Computed values

a-In-Zn-O (cation ratio In:Zn = 1:2), O atom (neighbours Zn at 1.97 Å (which has 4 O), In at 2.08 Å (4 O), In at 2.16 Å (5 O), In at 2.55 Å (6 O); 3.02 Å from the defect) at interstitial H (charge -1; as H on metal; nearest metals Zn at 1.7 Å, In at 2.0 Å, Zn at 2.7 Å, In at 2.8 Å and Zn at 2.9 Å) | LAK ΔSCF on r2SCAN geometries (remark: not checked against measurements; a learned potential made the glass; usually not the lowest form at this charge; includes a lasting rearrangement of the glass; without the cell's charged background, about 0.2 eV higher per unit of positive charge) | O 1s binding energy relative to the average for oxygen in the defect-free film 0.48 eV
hydroxylated bixbyite Y2O3(111) substrate with 3.1 × 10¹⁴ bridging OH groups/cm², O atom (in CH3O3S; bonded to S, and to Y of the surface; one of 3 alike) of the adsorbed product of the step OH* + MeSO3H → O3SMe* + H2O, adsorption density 0.52 nm⁻² | PBEsol ΔSCF on r2SCAN+rVV10 geometries (remark: not checked against measurements; the product may have lower forms) | O 1s binding energy shift relative to O bonded to S in gas-phase methanesulfonic acid -1.76 eV
hexagonal La2O3(0001) hydroxylated to 10.0 OH groups/nm², O atom (bonded to C; accepting 3 H bonds from O) of intact adsorbed hexafluoroacetylacetone (enol), adsorption density 0.83 nm⁻² | r2SCAN ΔSCF on r2SCAN+rVV10 geometries (remark: its lab check passed, but had no case like this; one of several forms of this termination; the surface is metastable, as it has a lower form; the substrate's O line converged slowly; a bond of the surface opens; a little less sure, as it converged slowly) | O 1s CLS relative to the substrate component 2.60 eV | screening component of the substrate-referenced oxygen 1s binding-energy shift 1.30 eV
a-In-Zn-O (cation ratio In:Zn = 1:5), hydroxyl's O at an O vacancy holding two H (charge +2) | LAK ΔSCF on r2SCAN geometries (remark: a learned potential made the glass; without the cell's charged background, about 0.2 eV higher per unit of positive charge; some sites include a lasting rearrangement of the glass) | mean shift in O 1s core-electron binding energy (ΔCEBE) across 6 sites, measured from the oxygen average in the defect-free film 1.70 eV | O 1s core-level shift (CLS) from the mean O 1s BE of the defect-free film, minimum across 6 sites 0.97 eV | highest of 6 site-resolved oxygen 1s binding-energy shifts, with the oxygen mean in the defect-free film taken as zero 2.27 eV
SiO2/Si(111) stack, O atom (bonded to 2 Si at 1.62 to 1.63 Å with an angle of 168°; 2.2 Å from the defect's centre; 3.1 Å into the amorphous SiO2 from the interface) at an O vacancy (charge 0; 1.0 Å into the amorphous SiO2 from the interface) in a stack | HSE06 ΔSCF (remark: atoms' shifts narrowly missed their lab check; one small model of the interface) | change in the same atom's O 1s binding energy on introducing the defect -0.24 eV
amorphous InGaZn4O7 capped with amorphous HfO2, O atom (bonded to 1 Ga at 1.85 Å and 3 Zn at 2.06 to 2.18 Å; 4.9 Å from the defect's centre; 5.9 Å into the amorphous InGaZn4O7 from the other interface) at an O vacancy (charge +2; 5.5 Å into the amorphous InGaZn4O7 from the interface) in a stack | PBEsol ΔSCF on HSE06 geometries (remark: atoms' shifts narrowly missed their lab check; one small model of the interface; includes a wider rearrangement of the stack) | O 1s binding energy shift relative to the average inside the defect-free amorphous InGaZn4O7 0.51 eV | initial-state component of the O 1s binding-energy shift, referenced to the average peak position inside the pristine a-InGaZn4O7 0.44 eV | final-state term in ΔEB(O 1s), taking the interior mean of the defect-free amorphous InGaZn4O7 as zero 0.07 eV
amorphous SiO2 on an amorphous InGaZnO4 substrate (structural model 2), O atom (bonded to 1 Si at 1.67 Å, 1 Zn at 1.89 Å and 1 In at 2.08 Å; 2.6 Å from the defect's centre; 0.5 Å into the amorphous SiO2 from the interface) at an O vacancy with added 2 F (charge 0; 1.8 Å into the amorphous SiO2 from the interface) in a stack | PBEsol ΔSCF on HSE06 geometries (remark: atoms' shifts narrowly missed their lab check; one small model of the interface) | change in the same atom's O 1s binding energy on introducing the defect -0.43 eV | initial-state contribution to the O 1s core-level shift relative to the same atom without the defect -0.46 eV | final-state component of the O 1s CLS vs. the same atom in the defect-free cell 0.03 eV
hydroxylated bixbyite In2O3(111), with 3.4 bridging OH per nm², O atom (in C2H3O2; bonded to C, and to In of the surface) of reacted acetic acid (split into C2H3O2 (on In) and H (on O)), coverage 0.56 per nm² | r2SCAN ΔSCF on r2SCAN+rVV10 geometries (remark: not checked against measurements; other products may be lower) | O 1s binding energy shift relative to O bonded to C in gas-phase AcOH -2.02 eV | ΔBE_initial(O 1s) vs. O bonded to C in AcOH(g) -0.14 eV | electronic relaxation part of the oxygen 1s XPS shift, referenced to O attached to C in AcOH vapour -1.88 eV
amorphous InGa3Zn2O8 capped with amorphous Al2O3, O atom (bonded to 1 S at 1.50 Å and 1 Zn at 2.04 Å with an angle of 128°; bonded to the added S; 1.5 Å into the amorphous InGa3Zn2O8 from the interface) at an O vacancy with added S (charge +6; 0.3 Å into the amorphous InGa3Zn2O8 from the interface) in a stack | HSE06 ΔSCF (remark: atoms' shifts narrowly missed their lab check; one small model of the interface; includes a wider rearrangement of the stack; an unsure alignment; atoms move off their sites; the passivant doesn't stay bonded at the defect) | change in the same atom's O 1s binding energy on introducing the defect 2.73 eV
Al2O3 on Si(001), O atom (bonded to 3 Al at 1.70 to 1.95 Å; 3.8 Å from the defect's centre; 2.8 Å into the amorphous Al2O3 from the interface) at interstitial H (charge -1; 0.9 Å into the Si from the interface) in a stack | r2SCAN ΔSCF on HSE06 geometries (remark: atoms' shifts narrowly missed their lab check; one small model of the interface) | O 1s binding energy shift relative to the average inside the defect-free amorphous Al2O3 -0.45 eV
baddeleyite (ZrO2), Ta_Zr–C_O complex, charge -1, on the O site with 4 Zr at 2.15 to 2.27 Å, atom: O with 2 Zr at 2.03 to 2.05 Å and 1 Ta at 2.24 Å, 2.2 Å from the defect | r2SCAN ΔSCF (remark: such values missed their lab check) | O 1s binding energy shift with respect to the corresponding site in the pristine bulk -0.27 eV | O 1s core-level shift with respect to the site-averaged pristine bulk value -0.49 eV | initial-state component of the oxygen 1s XPS chemical shift, referenced to the same crystallographic site in the defect-free host -0.19 eV | final-state relaxation contribution to the O 1s BE shift from the perfect-lattice value at the same site -0.08 eV
amorphous In-Zn oxide (In:Zn = 2:1), O atom (of a hydroxyl; neighbours Zn at 2.00 Å (which has 4 O), Zn at 2.08 Å (5 O), In at 2.30 Å (6 O); H at 0.976 Å; 0.98 Å from the defect) at interstitial H (charge -1; as a hydroxyl; nearest metals Zn at 2.4 Å, Zn at 2.5 Å, In at 2.7 Å, In at 2.8 Å and In at 3.0 Å) | LAK ΔSCF on r2SCAN geometries (remark: a learned potential made the glass; metals trap two of the electrons, and in HSE06 such forms are almost never as stable as charge +1; includes a lasting rearrangement of the glass; without the cell's charged background, about 0.2 eV higher per unit of positive charge) | O 1s binding energy relative to the average for oxygen in the defect-free film 1.29 eV